Computed values

compound  symmetry  case  functional  computed bandgap energy [eV]  measured
chromium ditelluride (CrTe$_2$)  -  two-dimensional crystal, uniaxial strain of +2% in the sheet plane, transverse to the shortest primitive vector  PBEsol  0.00  -
h-boron nitride  -  ε_[11$\bar{2}$0] = +2.4%, uniaxial  HSE06@PBE  4.69  unstrained BN (hexagonal, P63/mmc): band gap = 6.4 eV (approximate)
cubic perovskite CsF$_3$Hg  -  +1.2% equibiaxial strain in (001)  PBEsol  0.44  -
cubic barium metatitanate  Pm$\bar{3}$m  -  MS2  2.04  band gap = 3.41 eV (thermal gap from high-temperature equilibrium conductivity (above 600 C), conductivity minimum vs PO2)
strontium hafnium oxide (SrHfO$_3$)  R3m  P = 5 GPa  WC  3.78  SrHfO3 (cubic perovskite, Pm-3m) at ambient pressure: band gap = 6.1 eV
Na$_2$OSe  P31m  -  PBE  0.61  -
MoReS2Te2  Pm  at 2 GPa  r2SCAN+rVV10  0.00  -
Ge5S2Te3  I4/mmm  -  PBEsol  0.00  -